{"compound": "PdAgZn2", "space_group": "Fm-3m", "method": "DFT-HSE06", "average DOS within approximately ±0.2 eV of the Fermi level [states/eV per atom]": 0.263, "mean Fermi velocity ⟨vF⟩ [10⁵ m/s]": 13.53, "Hill-averaged shear modulus GH [GPa]": 30.33, "polycrystalline Young's modulus (Hill) [GPa]": 83.81, "single-crystal elastic constant C11 [GPa]": 128.4, "single-crystal elastic constant C12 [GPa]": 112.9}
{"compound": "strontium thallium oxide SrTl2O2", "space_group": "R-3m", "method": "DFT (LDA)", "volume [A^3/atom]": 19.2}
{"compound": "beryllium zinc cadmium selenide BeZnCd4Se6", "space_group": "Cm", "method": "DFT-r2SCAN", "direction-averaged hole mass mh (harmonic mean) [m0]": 0.332}
{"compound": "Zn5MgGeO8", "space_group": "Immm", "method": "DFT-PBEsol", "K0 [GPa]": 161}
{"compound": "lanthanum platinum arsenide LaPtAs", "space_group": "I41md", "system": "+3% biaxial strain in the (110) plane", "method": "DFT-r2SCAN", "theoretical band gap Eg [eV]": 0.00}
{"compound": "intermetallic La2CaNi2", "space_group": "Cmmm", "method": "DFT-PBEsol", "remark": "without LO-TO splitting", "highest optical phonon frequency at Γ [1/cm]": 157}
{"compound": "Na3MoO3F3", "space_group": "R3", "system": "-4.5% biaxial strain in the (0001) plane", "method": "DFT-PBEsol", "theoretical band gap Eg [eV]": 4.03}
{"compound": "Zn5CdS4Se2", "space_group": "P3m1", "method": "DD-RSH-CAM+SOC", "theoretical minimum direct band gap [eV]": 2.172}
{"compound": "silver tantalum chloride AgTaCl6", "space_group": "R-3", "system": "at 0.5 GPa", "method": "DFT-PBEsol", "remark": "without LO-TO splitting", "highest optical phonon frequency at Γ [1/cm]": 375}
{"compound": "zirconium cobalt silicide Zr2CoSi2", "space_group": "C2/m", "system": "+1.6% uniaxial strain along [010], other dimensions held", "method": "optB86b-vdW", "average DOS within approximately ±0.2 eV of the Fermi level [states/eV per atom]": 0.727}
{"compound": "NiPTe", "space_group": "P3m1", "method": "DFT-HSE06", "average DOS within approximately ±0.4 eV of the Fermi level [states/eV per atom]": 0.325}
{"compound": "HgNaSbS4", "space_group": "I-4", "method": "GW (G₀W₀@HSE06)", "theoretical band gap Eg [eV]": 3.43}